Computed values

zinc-blende Si$_{0.5}$Ge$_{0.5}$, (110) facet, H-passivated thin film, t = 13.9 Å by SevenNet-l3i5 (machine-learned potential) => surface formation energy with respect to the bulk and H$_{2}$ molecules 0.281 J/m²
germanium-I, (111) facet, H-passivated thin film, t = 16.4 Å by PBEsol => surface formation energy with respect to the bulk and H$_{2}$ molecules 0.314 J/m²